Task: estimate the PBE0@PBE result for neutral antisite Ga on the Al sublattice (Ga_Al) in ordered NaGa₀.₅Al₀.₅O₂ (C2/m) (supercell of 32 atoms).
Answer: theoretical largest energy gap near the Fermi level 6.195 eV and theoretical highest occupied to lowest unoccupied eigenvalue gap 6.195 eV

Q: What does r²SCAN+rVV10 give for a neutral Se vacancy (site 4 of 4) in Cd3SSe2 (P3m1) (36-atom cell) (remark: doubtful)?
A: The theoretical largest energy gap near the Fermi level is 1.290 eV.